Computed values

When hexagonal WN₂ (P6₃/mmc) (+2.4% uniaxial strain parallel to [0001]) is calculated with GGA-PBEsol, the min. optical phonon freq. at Γ (imag. as negative) is 124.0 cm⁻¹, the average ε_∞ is 14.07 and the n_avg (long-wavelength limit, mean over directions) is 3.751.
We ran AM05 on an isolated sheet of GeSe (both in-plane lattice constants changed by -1.5%) and found that its min. optical phonon freq. at Γ (imag. as negative) is 78.11 cm⁻¹.
When cubic TaPbO₃ (Pm3̄m) is calculated with SCAN, the min. optical phonon freq. at Γ (imag. as negative) is 53.42 cm⁻¹.
We ran MACE-MPA-0 (machine-learned potential) on monoclinic Pd₂Pt₂SiGe₃ (Pm) and found that its min. optical phonon freq. at Γ (imag. as negative) is 53.13 cm⁻¹.
When InAuSb2 (P3m1) is calculated with GGA-PBE, the min. optical phonon freq. at Γ (imag. as negative) is 20.70 cm⁻¹.
We ran GGA-PBEsol on InScN2 (P3m1) (at 6 GPa) and found that its min. optical phonon freq. at Γ (imag. as negative) is 124.5 cm⁻¹ and its average ε_∞ is 6.849.
We ran GGA-PBE on MgZnO2 (P-4m2) (+1% biaxial strain in the (001) plane, other dimensions held) and found that its min. optical phonon freq. at Γ (imag. as negative) is 182.8 cm⁻¹.
When cubic AlAgLi₂ (Fm3̄m) is calculated with GGA-PBE, the min. optical phonon freq. at Γ (imag. as negative) is 128.9 cm⁻¹.